Simulation summary

## Y11Sn10(001) surface (I4/mmm), terminated by a half-occupied layer of Sn, with 4 Y beneath
DFT-r2SCAN results
surface formation energy: 1.06 J/m^2

## BaNbF7(10-1) surface (P2_1/m), F-terminated, with 2 F beneath
DFT-r2SCAN results
surface formation energy: 0.33 J/m^2

## SmBS3(100) surface (Pna2_1), terminated by a half-occupied layer of S, with Sm, B, S, S, S, S, B, Sm and 2 S beneath
DFT-r2SCAN results
surface formation energy: 0.44 J/m^2

## Al5C3N(21-30) surface (P6_3mc), Al3CN-terminated, with Al4C4 beneath
DFT-r2SCAN results
surface formation energy: 1.83 J/m^2

## Te3SeO8(001) surface (P-1), O-terminated, with Se beneath
r2SCAN+rVV10 results
surface formation energy: 0.22 J/m^2

## YAl3C3(0001) surface (P6_3/mmc), terminated by a half-occupied layer of Y, with C beneath
DFT-r2SCAN results
surface formation energy: 2.40 J/m^2

## PbTe3(001) surface (P4/mmm), terminated by a half-occupied layer of PbTe, with 2 Te beneath
r2SCAN+rVV10 results
surface formation energy: 0.40 J/m^2

## Mg2NiO3(103) surface (Immm), Mg2NiO3-terminated, with Mg2NiO3 beneath
r2SCAN+U results
surface formation energy: 1.11 J/m^2

## La3CrWO6S3(10-10) surface (P6_3/m), terminated by a half-occupied layer of Cr, with S beneath
DFT-r2SCAN results
surface formation energy: 1.22 J/m^2

## KInTe2(100) surface (I4/mcm), Te-terminated, with KIn beneath
r2SCAN+rVV10 results
surface formation energy: 0.31 J/m^2

## Au3F8(10-1) surface (P2_1/c), F-terminated, with AuF2 beneath
r2SCAN+rVV10 results
surface formation energy: 0.51 J/m^2

## YCuSe2(001) surface (C2/m), Se-terminated, with Y beneath
DFT-r2SCAN results
surface formation energy: 0.34 J/m^2

## brownmillerite Ca2MnAlO5(110) surface, terminated by a half-occupied layer of Mn, with CaO beneath
DFT-r2SCAN results
surface formation energy: 1.45 J/m^2

## Pr5Sn3(0001) surface (P6_3/mcm), terminated by a half-occupied layer of Pr, with Pr3Sn3 beneath
DFT-r2SCAN results
surface formation energy: 0.83 J/m^2

## GdMg2(110) surface (Fd-3m), terminated by a half-occupied layer of Mg, with GdMg beneath
DFT-r2SCAN results
surface formation energy: 0.99 J/m^2

## K2V3O8 (P4bm), (100) surface, ending in O over K
r2SCAN+U results
surface formation energy: 0.64 J/m^2